gaseous La(NH2)(NMe2)2, name: amidobis(dimethylamido)lanthanum | ωB97X-D3(BJ) | La Hirshfeld charge 0.90 e | Hirshfeld fragment charge of the amide (NH2) ligand -0.33 e | Hirshfeld fragment charge of each dimethylamide ligand -0.28 e